Simulation summary

RPBE predicts that La2FeAlO6 in P4/mmm (remark: doubtful: it includes the strain energy of another functional's geometry) has a formation energy per atom of -2.70 eV atom⁻¹.
PBEsol gives Fe2Co4AgSi in R-3m a calculated density of 8.878 g/cc, an average nearest-neighbour interatomic distance of 2.355 Å, a unit cell dimension a of 3.984 Å, a c-axis length of 19.73 Å and an Ag-site bond length averaged over the 14 nearest neighbours of 2.650 Å.
PET-OMat-S (machine-learned potential) gives GeSn2N4 in Pm (remark: without LO-TO splitting) a maximum zone-center phonon frequency (no LO-TO splitting) of 796 cm-1.
LDA gives zinc telluride in F$\bar{4}$3m, #216 (biaxially strained by +2.4% in the (001) plane) a CBM effective mass of 0.08 m₀. In experiments on unstrained ZnTe (F-43m), the electron mass is 0.12 m_e (weighted average over directions).
PBE predicts that GeHfN$_{2}$ in R$\bar{3}$m, #166 has a lowest optical-branch frequency at the BZ center (negative for an imaginary mode) of -160.2 cm-1.
PBE gives HfZr3CN3 in Amm2 (-3.6% uniaxial strain along [001]) a cell volume per atom of 12.0 Å³/atom.
LDA gives WReSe$_{3}$Te in P3m1, #156 (P = 6 GPa) an electronic DOS in a window of about ±0.2 eV centered on the Fermi energy of 0.547 states/eV per atom.
PET-MAD-S 1.6 (machine-learned potential) gives InB$_{2}$Sb$_{3}$ in Imm2, #44 a compression modulus of 74 GPa.
revPBE predicts that MgCd$_{2}$HgS$_{4}$ in P3m1, #156 has an orientationally averaged effective hole mass (harmonic average) of 0.336 m₀.
PBE+U predicts that GdNiTl$_{4}$ in Cmcm, #63 has a largest local magnetic moment (spin contribution) of 6.960 μ_B.
PBE gives Al2CS in R-3m (+1% uniaxial strain along [1-100]) a unit cell dimension a of 3.229 Å, a c-axis length of 16.46 Å, a calculated density of 3.306 g/cc, an average nearest-neighbour interatomic distance of 2.219 Å, a min. Al–1NN distance of 2.118 Å and a longest Al bond length in the first coordination shell of 2.141 Å.
HSE06@PBE predicts that GeSi$_{2}$O$_{6}$ in C222, #21 has a calculated bandgap energy of 6.72 eV.
PBE predicts that GdYO3 in P3m1 (on the lattice of LaYO3) has a largest local magnetic moment (spin contribution) of 6.774 μ_B.
Stillinger-Weber (force field) predicts that CdZnSSe in P3m1 (-0.8% uniaxial strain along [0001]) (remark: without LO-TO splitting) has a maximum zone-center phonon frequency (no LO-TO splitting) of 426 cm-1.
vdW-DF2 predicts that rock-salt indium(III) nitride (cell parameters taken from ScN) has a VRH Poisson's ratio of 0.281, a longitudinal sound speed in the polycrystalline material of 6.964 km s⁻¹, a polycrystalline transverse sound velocity of 3.845 km s⁻¹ and a Debye temperature derived from elastic moduli of 555.9 K. Experimentally, unstrained InN (P63mc) has a Debye temperature of 660 K (calorimetric, fit over narrow temperature range, heat capacity Debye fit).
PET-OMAD-S (machine-learned potential) predicts that zinc-blende Sn$_{0.5}$Ge$_{0.5}$ (biaxially strained by -1.5% in the (001) plane) has an E$_{strained}$ − E$_{unstrained}$ of 3.116 meV/atom and a mean in-plane normal stress in the tension-positive convention of -1.169 GPa.